DFT results

[r2SCAN+rVV10] Bi1 In2 in P6_3/mmc, (0001) face: work function = 4.09 eV
[r2SCAN] Se1 Sn1 Zr1 in P4/nmm, (001) face: work function = 4.64 eV
[r2SCAN] Al1 Ni6 V3 in P2_1/m, (001) face: work function = 4.05 eV
[r2SCAN] B3 Co1 Ta1 W2 in Cmcm, (170) face: work function = 4.42 eV